Relaxed structures from a DFT study of interstitial H in amorphous In-Ge oxide (In:Ge = 5:1)

They can include metastable forms and reference structures, such as a clean host or a free molecule. Learned potentials proposed many of the starting structures, and made any amorphous part.

A periodic cell (Ge10HIn50O95, charge +1), relaxed in r2SCAN:
156
Lattice="12.7731 0 0 0 12.7731 0 0 0 12.7731" pbc="T T T"
In 6.137 5.109 0.015
O 7.818 6.567 0.017
In 1.233 0.549 0.056
In 4.207 1.977 0.054
O 1.716 6.637 0.085
O 4.186 4.202 0.303
O 4.714 6.687 0.318
O 3.227 9.409 0.358
O 6.104 1.044 0.498
O 0.598 4.073 0.525
In 9.283 5.046 0.633
O 6.126 8.949 0.674
O 0.899 11.293 0.712
O 12.138 1.108 0.802
O 11.026 6.265 0.873
Ge 4.472 8.301 0.871
O 10.146 3.228 0.981
O 7.407 3.841 1.064
In 9.145 11.174 1.071
In 8.547 1.938 1.397
In 0.346 5.979 1.495
O 9.53 9.025 1.55
In 2.878 11.26 1.627
In 12.046 3.078 1.738
In 7.823 7.77 1.756
O 9.655 0.251 1.914
In 0.203 9.755 1.951
O 7.355 11.211 2.129
O 4.107 2.328 2.184
O 1.856 0.567 2.26
In 6.189 0.178 2.393
In 3.679 4.557 2.402
O 11.315 10.918 2.364
O 8.545 5.936 2.557
O 0.534 7.81 2.591
O 4.054 8.124 2.587
O 4.462 11.815 2.75
In 11.521 0.187 2.867
O 2.271 6.051 2.852
O 5.453 5.465 3.074
O 2.023 9.797 3.065
Ge 2.756 1.738 3.182
O 7.291 1.841 3.181
In 7.232 4.19 3.196
O 12.15 4.919 3.154
Ge 2.271 7.89 3.165
O 2.083 3.377 3.437
O 12.006 2.08 3.531
O 7.037 8.348 3.527
O 9.293 3.663 3.665
In 10.439 9.645 3.743
In 10.194 5.507 3.8
In 7.089 10.395 4.042
In 5.281 7.405 4.19
O 10.431 7.58 4.242
O 6.362 12.388 4.594
O 3.459 1.163 4.685
O 9.041 10.706 4.688
In 0.735 4.42 4.769
H 9.631 7.491 4.794
O 12.203 9.435 4.838
In 4.322 11.918 4.822
O 10.17 0.541 4.926
In 10.456 2.607 4.949
O 2.955 7.764 4.86
O 12.692 12.352 4.851
O 5.149 9.662 5.008
O 6.667 3.627 5.107
In 7.239 1.468 5.44
O 0.59 6.467 5.565
In 0.864 10.645 5.676
O 9.237 5.94 5.79
O 6.315 6.487 5.772
O 11.793 3.839 5.939
O 2.811 11.118 5.877
Ge 11.437 0.005 5.995
In 11.73 7.826 6.144
O 4.222 4.489 6.15
Ge 5.916 4.79 6.184
Ge 1.965 7.343 6.277
In 3.683 2.404 6.446
O 7.353 9.526 6.381
O 8.918 2.652 6.514
O 1.8 3.588 6.455
Ge 5.622 9.727 6.723
O 5.595 1.474 6.803
In 8.011 7.519 6.757
O 9.883 8.695 6.808
In 9.008 10.822 6.833
O 1.008 8.732 6.895
O 11.017 11.449 7.049
O 8.098 0.022 7.157
O 5.209 11.354 7.246
O 11.728 1.167 7.343
In 8.933 4.66 7.387
O 2.573 1.093 7.61
In 0.076 3.021 7.586
O 2.928 6.8 7.581
O 6.778 4.559 7.711
O 5.442 8.346 7.73
In 3.04 11.865 7.832
O 0.89 11.392 7.867
In 2.652 4.85 8.162
O 0.547 5.143 8.179
O 11.496 7.161 8.186
In 6.238 0.171 8.312
In 9.204 1.542 8.289
O 8.587 6.544 8.515
O 4.01 3.329 8.595
O 10.19 3.612 8.772
In 1.09 9.53 8.928
O 8.878 10.207 8.868
In 12.033 12.283 8.909
In 10.274 8.688 9.015
O 3.186 10.026 8.961
Ge 12.635 6.325 9.226
O 7.374 2.041 9.296
O 0.879 2.494 9.402
In 5.932 3.602 9.426
In 2.907 1.819 9.634
In 4.628 8.551 9.569
O 11.815 10.156 9.644
O 3.966 12.743 9.614
O 10.167 0.306 9.686
O 0.693 7.676 9.949
O 6.977 12.221 10.116
O 2.278 4.744 10.335
Ge 10.565 4.143 10.419
O 11.9 5.345 10.519
In 7.986 6.57 10.539
In 8.899 11.465 10.46
O 6.626 8.188 10.578
O 6.272 5.208 10.714
O 3.406 7.549 10.797
O 9.725 7.873 10.862
O 12.693 0.004 10.982
O 5.146 2.297 10.955
O 1.54 10.256 10.96
In 3.417 11.276 10.984
O 5.115 10.149 11.054
O 11.438 2.856 11.198
In 0.749 3.59 11.231
O 9.186 4.812 11.214
In 6.89 1.153 11.299
In 12.365 10.798 11.686
O 2.272 2.074 11.772
In 3.275 5.713 11.801
In 1.683 8.346 11.791
Ge 6.555 9.484 11.756
In 10.823 0.931 11.854
O 7.996 10.373 12.07
O 10.377 11.495 12.094
O 8.761 1.174 12.171
In 10.574 8.011 12.693
O 12.425 8.951 12.748
O 3.289 12.517 12.68

A periodic cell (Ge10HIn50O95, charge +1), relaxed in HSE06:
156
Lattice="12.7731 0 0 0 12.7731 0 0 0 12.7731" pbc="T T T"
In 1.221 0.526 0.078
In 4.189 2.046 0.074
O 1.667 6.613 0.061
O 4.211 4.236 0.327
O 4.726 6.697 0.334
O 3.214 9.362 0.415
O 6.038 1.036 0.475
O 0.572 4.046 0.555
In 9.269 5.017 0.605
O 6.131 8.943 0.651
O 12.118 1.092 0.78
O 0.791 11.29 0.809
O 11.022 6.22 0.887
Ge 4.488 8.298 0.913
O 10.11 3.204 1.033
O 7.398 3.817 1.023
O 9.425 8.994 1.137
In 9.131 11.082 1.052
In 8.539 1.874 1.329
In 0.364 5.949 1.518
In 7.845 7.786 1.641
In 2.822 11.221 1.634
In 12.02 3.05 1.74
O 9.653 0.175 1.833
In 0.105 9.68 1.978
O 7.35 11.213 2.144
O 1.861 0.615 2.248
O 4.098 2.377 2.198
In 6.171 0.163 2.369
In 3.733 4.578 2.451
O 8.517 5.943 2.483
O 0.537 7.766 2.613
O 4.108 8.125 2.636
O 11.234 10.792 2.555
O 4.414 11.836 2.734
In 11.481 0.121 2.813
O 2.324 6.07 2.795
O 1.983 9.754 3.038
O 7.353 1.81 3.121
In 7.311 4.165 3.144
O 5.515 5.458 3.098
Ge 2.749 1.772 3.183
O 12.158 4.938 3.198
Ge 2.281 7.884 3.182
O 11.983 1.996 3.482
O 2.093 3.407 3.471
O 7.178 8.35 3.497
In 10.228 5.706 3.696
O 9.36 3.84 3.757
H 9.039 7.878 3.913
O 10.014 7.856 3.887
In 7.088 10.413 4.028
In 5.419 7.386 4.156
In 10.573 9.857 4.296
O 6.324 12.419 4.563
O 3.439 1.192 4.685
In 0.763 4.42 4.812
O 8.94 10.826 4.842
In 4.288 11.96 4.798
In 10.5 2.653 4.917
O 2.901 7.746 4.872
O 12.553 12.057 4.854
O 10.207 0.597 4.969
O 5.228 9.623 4.974
O 6.807 3.594 5.057
O 12.246 9.109 5.094
In 7.246 1.459 5.432
O 0.569 6.411 5.655
O 6.543 6.444 5.703
In 0.87 10.49 5.793
O 9.805 6.037 5.883
O 2.783 11.16 5.853
O 11.942 3.665 5.966
O 4.357 4.466 5.988
Ge 11.439 12.746 6.017
Ge 6.031 4.753 6.12
In 11.502 7.439 6.212
Ge 1.96 7.313 6.311
In 3.719 2.461 6.435
O 8.999 2.687 6.536
O 1.891 3.651 6.5
O 7.327 9.498 6.537
In 8.143 7.55 6.713
Ge 5.582 9.718 6.714
O 5.599 1.507 6.779
O 9.897 8.74 6.838
O 1.191 8.725 7.023
In 8.878 10.918 6.958
O 10.913 11.467 7.084
O 8.028 0.108 7.175
O 5.181 11.362 7.194
O 11.927 1.06 7.34
In 9.044 4.679 7.362
O 2.964 6.681 7.537
O 2.605 1.147 7.617
In 0.24 2.884 7.579
O 6.867 4.506 7.646
O 5.213 8.361 7.677
In 2.999 11.903 7.808
O 0.877 11.361 7.883
In 6.143 0.2 8.297
In 9.125 1.609 8.334
In 2.595 4.848 8.274
O 0.507 5.114 8.262
O 11.48 7.166 8.293
O 8.559 6.492 8.443
O 4.043 3.387 8.566
O 10.172 3.613 8.816
O 8.893 10.26 8.94
In 12.011 12.256 8.919
In 10.325 8.785 9.023
In 1.119 9.526 8.989
O 3.184 10.115 9.025
O 7.325 2.082 9.326
Ge 12.629 6.317 9.298
O 0.976 2.504 9.443
In 5.946 3.658 9.389
In 4.607 8.575 9.58
O 3.996 12.771 9.578
O 10.146 0.344 9.651
In 3 1.864 9.662
O 11.846 10.165 9.668
O 0.702 7.667 9.993
O 6.934 12.276 10.067
Ge 10.585 4.134 10.442
O 2.314 4.703 10.415
In 7.996 6.581 10.491
In 8.854 11.56 10.487
O 11.903 5.34 10.588
O 6.649 8.233 10.55
O 6.289 5.229 10.678
O 3.401 7.552 10.802
O 9.745 7.83 10.776
O 5.087 2.336 10.94
In 3.407 11.3 10.946
O 1.532 10.252 11.018
O 12.674 12.757 10.978
O 5.066 10.128 11.077
O 11.453 2.842 11.213
O 9.205 4.813 11.216
In 6.82 1.17 11.284
In 0.767 3.563 11.274
Ge 6.537 9.513 11.74
In 12.356 10.797 11.72
In 10.819 0.913 11.836
O 2.282 2.052 11.822
In 3.271 5.741 11.845
In 1.693 8.35 11.831
O 8.729 1.173 12.103
O 7.868 10.541 12.051
O 10.365 11.504 12.07
In 10.62 7.913 12.592
In 6.148 5.114 12.75
O 7.798 6.525 12.726
O 12.416 8.935 12.748
O 3.211 12.439 12.673

A periodic cell (Ge10HIn50O95, charge -1), relaxed in r2SCAN:
156
Lattice="12.7731 0 0 0 12.7731 0 0 0 12.7731" pbc="T T T"
O 7.779 6.577 0.003
In 4.183 1.946 0.062
In 6.114 5.142 0.143
O 1.732 6.569 0.07
O 4.171 4.181 0.311
O 4.64 6.699 0.377
O 3.126 9.412 0.412
O 6.076 0.999 0.464
O 0.563 4.084 0.496
In 9.267 5.04 0.608
O 0.811 11.338 0.645
O 6.034 8.948 0.7
O 12.099 1.108 0.806
O 10.989 6.29 0.785
Ge 4.374 8.318 0.926
O 10.153 3.254 1.049
O 7.443 3.79 0.987
In 9.121 11.128 1.074
In 8.575 1.916 1.318
In 0.234 5.992 1.388
O 9.45 8.997 1.466
In 2.831 11.369 1.609
In 12.072 3.058 1.758
In 7.806 7.733 1.756
O 9.636 0.22 1.857
In 0.187 9.787 1.937
O 7.324 11.19 2.128
O 1.883 0.606 2.184
O 4.191 2.277 2.198
O 11.217 10.861 2.323
In 6.21 0.195 2.392
In 3.71 4.469 2.402
O 0.798 7.826 2.395
O 8.513 5.875 2.518
O 3.955 8.105 2.648
O 4.441 11.92 2.742
O 5.593 5.32 2.812
In 11.462 0.126 2.889
O 7.392 1.829 3.107
O 12.191 4.939 3.103
O 1.845 10.253 3.094
Ge 2.805 1.696 3.166
In 7.338 4.064 3.173
O 2.352 5.885 3.238
Ge 2.317 7.661 3.266
O 2.096 3.315 3.357
O 12.014 2.013 3.502
O 6.96 8.32 3.489
In 10.387 9.543 3.735
O 9.371 3.727 3.825
In 10.189 5.604 3.812
In 7.063 10.381 4.039
O 10.446 7.565 4.087
In 5.459 7.094 4.158
O 6.408 12.453 4.57
O 3.488 1.197 4.7
In 0.846 4.499 4.706
O 12.197 9.329 4.729
O 9.021 10.707 4.656
In 4.36 11.952 4.838
O 12.712 12.208 4.767
O 2.368 8.337 4.892
O 10.256 0.512 4.957
In 10.59 2.593 5.012
O 5.152 9.879 4.986
O 6.673 3.46 5.069
In 1.103 10.404 5.115
H 4.175 6.829 5.213
In 7.321 1.411 5.477
O 6.883 6.209 5.618
O 0.52 6.45 5.603
O 12.111 3.621 5.932
O 2.754 11.284 5.883
O 9.788 5.953 5.982
In 11.522 7.653 5.985
Ge 11.543 12.654 5.981
O 4.468 4.564 6.235
Ge 6.176 4.689 6.225
Ge 1.763 7.474 6.336
O 7.348 9.472 6.35
In 3.816 2.491 6.429
O 2.041 3.754 6.363
O 9.006 2.65 6.536
In 8.247 7.501 6.608
Ge 5.618 9.736 6.692
O 5.609 1.444 6.811
O 9.918 8.77 6.809
In 8.994 10.827 6.806
O 0.817 8.819 6.974
O 10.991 11.43 7.092
O 8.076 0.027 7.161
O 11.894 1.074 7.285
O 5.198 11.344 7.284
In 0.526 2.696 7.436
In 9.111 4.698 7.455
O 2.889 6.915 7.499
O 2.472 1.304 7.554
O 5.34 8.347 7.662
O 6.978 4.429 7.769
In 2.915 11.999 7.802
In 2.745 4.96 8.112
O 0.649 5.128 8.193
O 11.455 7.102 8.176
O 0.921 11.55 8.174
In 6.192 0.136 8.328
In 9.155 1.558 8.32
O 8.573 6.592 8.498
O 4.081 3.393 8.575
O 8.843 10.19 8.84
O 10.13 3.549 8.865
In 1.028 9.59 8.926
In 11.971 12.315 8.94
In 10.286 8.683 8.983
O 3.163 10.101 8.964
Ge 12.654 6.311 9.168
O 7.32 1.993 9.329
O 0.917 2.462 9.445
O 3.934 0.045 9.523
In 5.967 3.617 9.478
In 4.58 8.608 9.525
O 10.113 0.306 9.687
In 2.977 1.944 9.687
O 11.741 10.155 9.686
O 0.66 7.677 9.945
O 6.944 12.176 10.12
O 2.393 4.666 10.315
In 8.87 11.409 10.45
Ge 10.585 4.136 10.456
O 11.945 5.311 10.493
In 7.936 6.595 10.517
O 6.549 8.202 10.585
O 6.235 5.211 10.789
O 3.401 7.549 10.771
O 9.657 7.906 10.829
O 5.077 2.267 10.936
In 3.346 11.303 10.885
O 12.629 0.017 11.011
O 1.506 10.219 10.976
O 5.037 10.168 11.08
In 0.751 3.631 11.201
O 9.206 4.861 11.21
In 6.846 1.107 11.291
O 11.439 2.854 11.253
In 12.338 10.787 11.691
O 2.259 2.114 11.817
In 3.324 5.706 11.766
In 1.661 8.31 11.787
Ge 6.466 9.485 11.783
In 10.801 0.91 11.86
O 8.746 1.214 12.105
O 7.916 10.37 12.077
O 10.322 11.462 12.077
In 10.519 8.052 12.64
O 3.25 12.523 12.601
In 1.172 0.57 12.771
O 12.401 8.92 12.763

A periodic cell (Ge10HIn50O95, charge -1), relaxed in HSE06:
156
Lattice="12.7731 0 0 0 12.7731 0 0 0 12.7731" pbc="T T T"
In 4.153 1.989 0.044
O 7.776 6.581 0.008
In 6.125 5.149 0.115
O 1.729 6.612 0.116
O 4.179 4.209 0.334
O 5.984 0.981 0.409
O 4.662 6.719 0.371
O 3.127 9.416 0.437
O 0.539 4.101 0.479
In 9.275 5.049 0.599
O 6.024 8.964 0.699
O 0.769 11.35 0.656
O 12.107 1.131 0.757
O 10.99 6.303 0.769
O 7.464 3.808 0.945
Ge 4.376 8.326 0.943
O 10.173 3.269 1.026
In 9.121 11.101 1.066
In 8.651 1.899 1.294
In 0.216 5.996 1.391
O 9.432 8.996 1.378
In 2.809 11.387 1.618
In 12.079 3.055 1.746
O 9.69 0.178 1.817
In 7.838 7.728 1.759
In 0.19 9.764 1.905
O 7.332 11.227 2.125
O 1.878 0.617 2.176
O 4.164 2.287 2.183
In 6.199 0.217 2.345
In 3.743 4.453 2.448
O 0.799 7.817 2.429
O 11.237 10.797 2.412
O 8.545 5.875 2.512
O 3.945 8.086 2.65
O 4.434 11.94 2.727
O 5.624 5.286 2.842
In 11.481 0.091 2.878
O 7.417 1.824 2.975
In 7.391 4.029 3.121
O 12.207 4.936 3.104
O 1.806 10.274 3.089
Ge 2.795 1.7 3.161
O 2.391 5.868 3.266
Ge 2.325 7.63 3.28
O 2.099 3.313 3.378
O 11.994 1.979 3.456
O 6.947 8.328 3.456
O 9.425 3.741 3.81
In 10.207 5.624 3.817
In 10.446 9.577 3.904
In 7.048 10.394 4.002
In 5.501 7.041 4.146
O 10.502 7.579 4.093
O 6.404 12.507 4.54
O 3.477 1.199 4.688
In 0.857 4.495 4.727
O 8.971 10.682 4.698
In 4.362 11.981 4.818
O 12.694 12.166 4.772
O 2.342 8.309 4.899
O 10.268 0.504 4.954
In 10.602 2.576 4.991
O 6.833 3.397 5.031
O 12.181 9.339 4.96
O 5.188 9.95 4.988
In 1.13 10.382 5.116
H 4.259 6.992 5.272
In 7.316 1.375 5.537
O 6.926 6.159 5.594
O 0.509 6.435 5.609
O 12.168 3.519 5.905
O 2.767 11.291 5.872
O 4.526 4.452 5.957
O 9.813 5.939 6
Ge 11.531 12.621 5.979
Ge 6.21 4.617 6.13
In 11.501 7.597 6.054
In 3.814 2.507 6.41
O 2.044 3.77 6.405
Ge 1.779 7.419 6.352
O 7.324 9.434 6.419
O 9.046 2.619 6.554
In 8.222 7.475 6.646
Ge 5.603 9.751 6.697
O 5.6 1.455 6.838
O 9.874 8.748 6.836
In 8.943 10.814 6.838
O 0.902 8.749 7.063
O 10.933 11.43 7.093
O 8.047 0.029 7.189
O 11.941 1.008 7.28
O 5.192 11.352 7.302
In 0.593 2.567 7.375
In 9.08 4.671 7.438
O 2.961 6.781 7.402
O 2.492 1.289 7.526
O 6.945 4.373 7.7
O 5.247 8.386 7.665
In 2.903 11.985 7.798
In 2.629 4.939 8.21
O 0.595 5.236 8.198
O 11.414 7.154 8.233
O 0.915 11.533 8.174
In 6.157 0.14 8.342
In 9.121 1.57 8.352
O 4.072 3.453 8.536
O 8.498 6.518 8.491
O 10.083 3.564 8.878
O 8.844 10.232 8.874
In 11.945 12.271 8.926
In 10.284 8.749 9
In 1.048 9.595 8.953
O 3.163 10.123 9
Ge 12.612 6.365 9.217
O 7.307 2.033 9.351
O 1.006 2.554 9.391
In 5.953 3.652 9.445
O 3.91 0.052 9.514
In 4.577 8.621 9.551
O 10.105 0.312 9.676
In 3.019 1.962 9.674
O 11.752 10.168 9.69
O 0.631 7.709 9.999
O 6.927 12.233 10.127
Ge 10.578 4.145 10.449
O 2.373 4.703 10.377
O 11.927 5.319 10.504
In 7.937 6.603 10.519
In 8.836 11.458 10.472
O 6.55 8.214 10.599
O 6.261 5.207 10.775
O 3.387 7.555 10.778
O 9.654 7.908 10.808
O 5.037 2.305 10.902
In 3.348 11.314 10.886
O 12.62 0.013 10.983
O 1.505 10.231 10.998
O 5.032 10.174 11.084
O 11.446 2.846 11.2
In 0.745 3.623 11.195
O 9.221 4.878 11.22
In 6.824 1.158 11.293
In 12.334 10.798 11.689
In 10.808 0.91 11.831
O 2.248 2.11 11.803
In 3.298 5.736 11.823
In 1.67 8.331 11.804
Ge 6.456 9.495 11.795
O 8.74 1.198 12.093
O 7.881 10.415 12.072
O 10.318 11.463 12.064
In 10.521 8.047 12.612
O 3.2 12.508 12.594
In 1.165 0.563 12.749
O 12.388 8.931 12.754

A periodic cell (Ge10HIn50O95, charge -1), relaxed in r2SCAN:
156
Lattice="12.7731 0 0 0 12.7731 0 0 0 12.7731" pbc="T T T"
In 4.184 1.939 0.034
O 1.722 6.561 0.048
O 7.79 6.558 0.041
O 4.12 4.153 0.264
In 6.096 5.114 0.26
O 4.623 6.718 0.333
O 3.127 9.423 0.388
O 6.074 0.996 0.464
O 0.585 4.059 0.49
In 9.289 5.017 0.614
O 0.829 11.329 0.624
O 6.04 8.949 0.726
O 12.116 1.09 0.812
O 11.004 6.273 0.785
Ge 4.369 8.322 0.906
O 10.199 3.221 0.997
O 7.523 3.73 0.959
In 9.144 11.148 1.088
In 8.614 1.905 1.361
In 0.255 5.971 1.392
O 9.434 8.991 1.52
In 2.837 11.36 1.614
In 12.089 3.044 1.76
In 7.772 7.705 1.798
O 9.661 0.224 1.924
In 0.196 9.794 1.914
O 7.345 11.237 2.132
O 1.876 0.586 2.2
O 4.193 2.228 2.179
O 11.232 10.857 2.328
In 6.18 0.209 2.388
In 3.717 4.456 2.369
O 0.773 7.837 2.391
O 5.646 5.208 2.507
O 8.53 5.874 2.541
O 3.93 8.148 2.629
O 4.459 11.854 2.76
In 11.508 0.117 2.911
In 7.326 4.075 3.147
O 12.191 4.911 3.094
O 2.293 5.863 3.109
O 1.833 10.267 3.1
Ge 2.812 1.681 3.165
O 7.362 1.819 3.172
Ge 2.303 7.63 3.224
O 2.13 3.307 3.37
O 12.051 2.016 3.52
O 6.99 8.399 3.527
In 10.399 9.491 3.704
O 9.381 3.685 3.756
In 10.184 5.577 3.844
O 10.584 7.519 4.087
In 7.141 10.445 4.055
In 5.33 7.571 4.402
O 6.394 12.414 4.599
O 3.504 1.175 4.696
In 0.828 4.473 4.686
O 9.096 10.699 4.668
H 4.17 6.399 4.776
O 12.188 9.38 4.768
In 4.359 11.935 4.845
O 12.771 12.246 4.788
O 2.441 8.278 4.861
O 10.293 0.503 4.964
In 10.575 2.583 4.993
O 6.692 3.609 5.08
O 5.163 9.71 5.056
In 1.113 10.417 5.115
In 7.31 1.47 5.454
O 0.543 6.442 5.574
O 6.7 6.418 5.74
O 12.026 3.705 5.921
O 2.8 11.21 5.898
O 9.647 5.948 5.962
In 11.566 7.695 6.001
Ge 11.589 12.68 5.993
Ge 6.108 4.808 6.226
O 4.407 4.567 6.256
Ge 1.796 7.449 6.309
In 3.803 2.478 6.431
O 1.994 3.705 6.357
O 7.387 9.54 6.376
O 8.984 2.65 6.518
In 8.241 7.523 6.673
O 5.639 1.482 6.79
O 9.931 8.768 6.831
Ge 5.677 9.768 6.772
In 9.055 10.846 6.824
O 0.852 8.794 6.953
O 11.043 11.453 7.104
O 8.096 0.036 7.153
O 5.218 11.391 7.247
O 11.897 1.117 7.293
In 0.402 2.845 7.475
In 9.049 4.69 7.462
O 2.938 6.895 7.455
O 2.546 1.254 7.569
O 5.414 8.368 7.724
O 6.917 4.488 7.766
In 2.949 11.972 7.815
In 2.763 4.947 8.094
O 0.651 5.129 8.155
O 11.457 7.092 8.159
O 0.94 11.54 8.152
In 6.223 0.183 8.322
In 9.181 1.553 8.305
O 8.583 6.591 8.548
O 4.084 3.386 8.59
O 10.154 3.558 8.831
In 1.046 9.583 8.909
O 8.873 10.2 8.858
In 12.008 12.334 8.943
In 10.29 8.668 9.015
O 3.192 10.084 8.962
Ge 12.657 6.303 9.153
O 7.353 2.026 9.326
O 0.911 2.461 9.421
In 5.967 3.638 9.503
O 3.957 0.016 9.552
In 4.606 8.604 9.569
O 10.136 0.314 9.688
In 2.973 1.908 9.652
O 11.762 10.147 9.673
O 0.667 7.67 9.915
O 6.965 12.199 10.108
O 2.361 4.696 10.285
Ge 10.591 4.132 10.437
O 11.954 5.302 10.471
In 8.884 11.426 10.465
In 7.928 6.573 10.569
O 6.567 8.201 10.621
O 3.379 7.539 10.743
O 5.101 2.246 10.921
O 6.227 5.196 10.861
O 9.659 7.901 10.863
In 3.358 11.289 10.908
O 12.645 0.014 11.008
O 1.515 10.209 10.959
O 5.062 10.171 11.105
O 11.451 2.844 11.217
In 0.766 3.621 11.195
O 9.217 4.844 11.206
In 6.874 1.122 11.3
In 3.332 5.697 11.743
In 12.344 10.777 11.674
O 2.261 2.088 11.774
In 1.65 8.297 11.772
Ge 6.49 9.487 11.815
In 10.818 0.917 11.864
O 7.934 10.382 12.097
O 10.344 11.459 12.089
O 8.758 1.128 12.152
O 3.262 12.522 12.618
In 10.504 8.047 12.683
In 1.185 0.562 12.767
O 12.392 8.918 12.753

A periodic cell (Ge10HIn50O95, charge -1), relaxed in HSE06:
156
Lattice="12.7731 0 0 0 12.7731 0 0 0 12.7731" pbc="T T T"
In 4.155 1.982 0.03
O 1.711 6.602 0.084
O 7.78 6.553 0.066
O 4.125 4.177 0.298
In 6.105 5.114 0.274
O 6.013 1.007 0.421
O 4.631 6.735 0.351
O 3.124 9.427 0.408
O 0.549 4.082 0.475
In 9.306 5.024 0.618
O 0.802 11.345 0.625
O 6.023 8.965 0.724
O 12.116 1.105 0.764
O 11.01 6.291 0.795
O 7.552 3.732 0.945
Ge 4.365 8.332 0.93
O 10.208 3.225 0.983
In 9.13 11.121 1.073
In 8.656 1.892 1.335
In 0.25 5.973 1.41
O 9.423 8.995 1.473
In 2.828 11.387 1.607
In 12.09 3.042 1.746
In 7.804 7.697 1.811
O 9.69 0.19 1.871
In 0.21 9.784 1.882
O 7.344 11.276 2.123
O 1.886 0.605 2.178
O 4.189 2.235 2.178
In 6.169 0.233 2.349
In 3.762 4.451 2.429
O 0.779 7.84 2.419
O 11.258 10.812 2.393
O 5.689 5.167 2.513
O 8.574 5.877 2.547
O 3.916 8.159 2.643
O 4.454 11.882 2.75
In 11.506 0.095 2.89
O 7.4 1.801 3.111
In 7.395 4.053 3.115
O 12.211 4.909 3.109
O 2.328 5.858 3.117
O 1.814 10.295 3.081
Ge 2.812 1.687 3.157
Ge 2.309 7.612 3.245
O 2.147 3.309 3.391
O 12.039 1.979 3.468
O 6.973 8.426 3.492
O 9.458 3.699 3.751
In 10.453 9.519 3.821
In 10.213 5.6 3.864
In 7.129 10.469 4.019
O 10.586 7.542 4.15
In 5.356 7.603 4.421
O 6.394 12.437 4.579
O 3.489 1.172 4.686
In 0.845 4.463 4.717
O 9.053 10.667 4.699
H 4.181 6.457 4.787
In 4.365 11.961 4.833
O 12.757 12.208 4.783
O 2.39 8.27 4.878
O 12.186 9.392 4.936
O 10.307 0.495 4.953
In 10.612 2.568 4.986
O 6.891 3.592 5.065
O 5.199 9.743 5.056
In 1.141 10.404 5.088
In 7.332 1.458 5.455
O 0.526 6.426 5.56
O 6.727 6.407 5.72
O 12.152 3.528 5.918
O 4.484 4.461 5.948
O 2.808 11.223 5.884
O 9.676 5.917 5.996
Ge 11.572 12.624 5.981
Ge 6.147 4.772 6.132
In 11.568 7.678 6.082
Ge 1.802 7.379 6.326
In 3.828 2.507 6.399
O 2.041 3.752 6.392
O 9.029 2.614 6.53
O 7.37 9.5 6.451
In 8.246 7.49 6.707
O 5.641 1.479 6.768
Ge 5.665 9.783 6.783
In 9.005 10.827 6.849
O 9.9 8.752 6.87
O 0.877 8.677 7.051
O 10.986 11.425 7.092
O 8.081 0.038 7.157
O 11.946 1.014 7.291
O 3.024 6.764 7.343
O 5.209 11.402 7.251
In 0.596 2.567 7.37
O 2.511 1.278 7.508
In 9.01 4.658 7.459
O 6.878 4.458 7.708
O 5.318 8.403 7.724
In 2.904 11.98 7.801
O 0.634 5.283 8.149
O 0.917 11.511 8.138
In 2.656 4.936 8.192
O 11.398 7.133 8.23
In 6.218 0.191 8.295
In 9.145 1.561 8.329
O 4.088 3.44 8.53
O 8.512 6.529 8.558
O 10.065 3.559 8.868
In 1.057 9.58 8.932
O 8.869 10.239 8.893
In 11.957 12.262 8.929
In 10.272 8.72 9.049
O 3.181 10.107 8.982
Ge 12.621 6.361 9.197
O 7.317 2.052 9.326
O 1.015 2.557 9.376
O 3.887 0.038 9.517
In 5.954 3.677 9.477
In 4.59 8.616 9.591
O 10.112 0.31 9.674
In 3.024 1.956 9.665
O 11.762 10.156 9.682
O 0.62 7.712 9.985
O 6.932 12.249 10.096
Ge 10.584 4.136 10.436
O 2.38 4.699 10.351
O 11.951 5.291 10.469
In 8.837 11.47 10.485
In 7.923 6.576 10.587
O 6.553 8.205 10.641
O 3.363 7.538 10.749
O 5.045 2.274 10.886
O 6.259 5.174 10.875
O 9.641 7.913 10.871
In 3.35 11.307 10.891
O 12.623 0.007 10.975
O 1.511 10.224 10.975
O 5.045 10.179 11.101
O 11.457 2.832 11.17
In 0.756 3.622 11.188
O 9.249 4.876 11.234
In 6.841 1.163 11.288
In 12.335 10.79 11.674
In 10.813 0.916 11.838
O 2.245 2.094 11.783
In 3.308 5.724 11.808
In 1.657 8.321 11.789
Ge 6.466 9.495 11.823
O 8.741 1.135 12.124
O 7.886 10.424 12.09
O 10.327 11.459 12.077
O 3.229 12.515 12.598
In 1.173 0.56 12.742
In 10.508 8.045 12.676
O 12.377 8.938 12.75
